Calculated properties

## Sr₂NiO₃Cl, slab model of the (100) surface, around 8 Å in thickness
HSE06 results
E_vac − E_VBM: 5.8 eV

## ordered W₀.₂₅Mo₀.₇₅S₀.₅Se₁.₅ (space group Pm, #6)
rVV10 results
calculated largest energy gap near the Fermi level: 0.798 eV
calculated occupied-unoccupied gap: 0.798 eV

## Mn2Fe2Co (space group I4/mmm)
PBEsol results
DOS within ~0.4 eV of EF: 1.196 states/eV per atom
electron spin polarization in an energy window around EF: 17.87 %
maximum local spin moment: 2.546 μB

## Y₃Ag₃Ga₈ (space group C2/m, #12), substitutional scandium impurity at the yttrium site (ScY) (17-fold site), 1/6 substitution
LDA results
DOS within ~0.4 eV of EF: 0.309 states/eV per atom